DFT results

amorphous Ga2O3, Ga atom (bonded to 5 O; to 6 O without the defect; 3.78 Å from the defect) at an O vacancy (charge 0; the missing O was bonded to 4 Ga; nearest metals Ga at 2.0 Å, Ga at 2.1 Å, Ga at 2.3 Å, Ga at 2.3 Å and Ga at 3.1 Å) by HSE06 on r2SCAN geometries (remark: such values missed their lab check; a learned potential made the glass) -> ⁷¹Ga C_Q -8.8 MHz
Ga-Zn-O in the amorphous phase (Ga:Zn at. ratio 5:1), Ga atom (bonded to 5 O at 1.86 to 2.04 Å), non-defective cell, melt-quench realization 3 by DFT-r2SCAN (remark: such values missed their lab check; a learned potential made the glass) -> ⁷¹Ga C_Q 18.5 MHz, asymmetry ηQ of the quadrupole coupling tensor 0.75
In-Ga-O in the amorphous phase (In:Ga at. ratio 1:2), Ga atom (bonded to 4 O; 2.48 Å from the defect) at interstitial H (charge -1; as a hydroxyl; nearest metals Ga at 2.4 Å, Ga at 2.5 Å, Ga at 2.8 Å, In at 2.9 Å and In at 3.2 Å) by DFT-r2SCAN (remark: such values missed their lab check; a learned potential made the glass; metals trap two of the electrons, and in HSE06 such forms are almost never as stable as charge +1; includes a lasting rearrangement of the glass; the sign means little, as η is near 1) -> ⁷¹Ga C_Q -14.6 MHz, asymmetry ηQ of the quadrupole coupling tensor 0.99
amorphous InGaZnO_x (In/Ga/Zn molar ratio 3/2/1), Ga atom (bonded to 4 O at 1.82 to 1.89 Å) (the higher in coupling of 2 such), non-defective cell, melt-quench realization 7 by DFT-r2SCAN (remark: such values missed their lab check; a learned potential made the glass) -> ⁷¹Ga C_Q 18.8 MHz, asymmetry ηQ of the quadrupole coupling tensor 0.55
amorphous In-Ga-Zn oxide (In:Ga:Zn = 2:1:3), Ga atom (bonded to 5 O; 2.84 Å from the defect) at an O vacancy holding one H (charge -1; as H on metal; the missing O was bonded to 1 In and 2 Zn; nearest metals Zn at 1.2 Å, In at 1.8 Å, Zn at 2.0 Å, Zn at 3.2 Å and Zn at 3.3 Å) by LAK on r2SCAN geometries (remark: such values missed their lab check; a learned potential made the glass; it may ionize in a larger cell; metals trap two of the electrons, and in HSE06 such forms are almost never as stable as charge +1) -> ⁷¹Ga C_Q 12.8 MHz
Ga-Zn-O in the amorphous phase (Ga:Zn at. ratio 1:2), Ga atom (neighbours O at 1.85, 1.87 and 1.91 Å; H at 1.58 Å; nearest metal Zn at 2.96 Å; 1.58 Å from the defect) at an O vacancy holding two H (charge +2; as one H on metal and a hydroxyl; the missing O was bonded to 1 Ga and 3 Zn; nearest metals Ga at 1.7 Å, Zn at 2.3 Å, Zn at 2.8 Å, Zn at 3.0 Å and Zn at 3.4 Å) by DFT-r2SCAN (remark: such values missed their lab check; a learned potential made the glass) -> ⁷¹Ga C_Q -18.7 MHz, asymmetry ηQ of the quadrupole coupling tensor 0.75
Ga-Zn-O in the amorphous phase (Ga:Zn at. ratio 1:1), Ga atom (bonded to 4 O; 3.81 Å from the defect) at interstitial H (charge +1; as a hydroxyl; nearest metals Ga at 2.4 Å, Zn at 2.7 Å, Ga at 2.8 Å, Zn at 2.8 Å and Ga at 3.4 Å) by LAK on r2SCAN geometries (remark: such values missed their lab check; a learned potential made the glass) -> ⁷¹Ga C_Q -20.1 MHz
Ga-Zn-O in the amorphous phase (Ga:Zn at. ratio 1:5), Ga atom (bonded to 4 O; 2.95 Å from the defect) at interstitial H (charge -1; as H on metal; nearest metals Zn at 1.6 Å, Zn at 1.7 Å, Zn at 2.5 Å, Zn at 3.0 Å and Ga at 3.0 Å) by LAK on r2SCAN geometries (remark: such values missed their lab check; a learned potential made the glass; usually not the lowest form at this charge; includes a lasting rearrangement of the glass) -> ⁷¹Ga C_Q 10.1 MHz
In-Ga-O in the amorphous phase (In:Ga at. ratio 1:1), Ga atom (bonded to 4 O at 1.83 to 1.88 Å) (the higher in coupling of 2 such), non-defective cell, melt-quench realization 6 by HSE06 on r2SCAN geometries (remark: such values missed their lab check; a learned potential made the glass) -> ⁷¹Ga C_Q 27.0 MHz
In-Ga-O in the amorphous phase (In:Ga at. ratio 1:5), Ga atom (bonded to 4 O; 2.44 Å from the defect) at interstitial H (charge -1; as H on metal; nearest metals Ga at 1.6 Å, Ga at 2.3 Å, Ga at 2.4 Å, Ga at 2.8 Å and Ga at 3.0 Å) by HSE06 on r2SCAN geometries (remark: such values missed their lab check; a learned potential made the glass; usually not the lowest form at this charge) -> ⁷¹Ga C_Q -17.2 MHz
Ga-Zn-O in the amorphous phase (Ga:Zn at. ratio 2:1), Ga atom (bonded to 5 O; 2.83 Å from the defect) at interstitial H (charge +1; as a hydroxyl; nearest metals Zn at 2.4 Å, Ga at 2.5 Å, Ga at 2.8 Å, Ga at 2.8 Å and Ga at 2.9 Å) by HSE06 on r2SCAN geometries (remark: such values missed their lab check; a learned potential made the glass; includes a lasting rearrangement of the glass; the sign means little, as η is near 1) -> ⁷¹Ga C_Q 16.9 MHz
amorphous InGaZnO_x (In/Ga/Zn molar ratio 1/4/1), Ga atom (bonded to 6 O; 3.65 Å from the defect) at interstitial H (charge +1; as a hydroxyl; nearest metals Ga at 2.5 Å, Ga at 2.6 Å, Ga at 2.6 Å, Ga at 3.1 Å and Ga at 3.2 Å) by LAK on r2SCAN geometries (remark: such values missed their lab check; a learned potential made the glass) -> ⁷¹Ga C_Q 13.6 MHz
In-Ga-O in the amorphous phase (In:Ga at. ratio 2:1), Ga atom (neighbours O at 1.84, 1.88, 1.98 and 2.04 Å; H at 1.77 Å; nearest metal In at 3.30 Å; 1.77 Å from the defect) at an O vacancy holding one H (charge +1; as H on metal; the missing O was bonded to 1 In and 2 Ga; nearest metals Ga at 1.8 Å, Ga at 2.0 Å, In at 2.6 Å, In at 3.3 Å and In at 3.3 Å) by HSE06 on r2SCAN geometries (remark: such values missed their lab check; a learned potential made the glass) -> ⁷¹Ga C_Q 12.1 MHz, asymmetry ηQ of the quadrupole coupling tensor 0.65
amorphous InGaZnO_x (In/Ga/Zn molar ratio 2/3/1), Ga atom (bonded to 4 O; 3.99 Å from the defect) at an O vacancy holding one H (charge +1; as H on metal; the missing O was bonded to 1 In and 2 Ga; nearest metals Ga at 1.6 Å, In at 2.5 Å, Ga at 2.8 Å, Ga at 2.8 Å and In at 3.2 Å) by HSE06 on r2SCAN geometries (remark: such values missed their lab check; a learned potential made the glass; includes a lasting rearrangement of the glass) -> ⁷¹Ga C_Q 9.0 MHz
amorphous InGaZnO_x (In/Ga/Zn molar ratio 2/1/1), Ga atom (neighbours O at 1.87, 1.91 and 1.92 Å; H at 1.55 Å; nearest metal In at 3.01 Å; 1.55 Å from the defect) at an O vacancy with one H 2.3 Å away (charge -1; as H on metal; the missing O was bonded to 1 In and 2 Ga; the metals nearest to the vacant site are Ga at 1.7 Å, In at 1.7 Å, Ga at 2.2 Å, Zn at 3.2 Å and In at 3.2 Å) by DFT-r2SCAN (remark: such values missed their lab check; a learned potential made the glass; it may ionize in a larger cell; metals trap two of the electrons, and in HSE06 such forms are almost never as stable as charge +1) -> ⁷¹Ga C_Q -27.7 MHz, asymmetry ηQ of the quadrupole coupling tensor 0.53
amorphous In-Ga oxide (In:Ga = 3:1), Ga atom (bonded to 6 O at 1.92 to 2.05 Å), defect-free, quenched sample 6 by DFT-r2SCAN (remark: such values missed their lab check; a learned potential made the glass) -> ⁷¹Ga C_Q 12.3 MHz, asymmetry ηQ of the quadrupole coupling tensor 0.45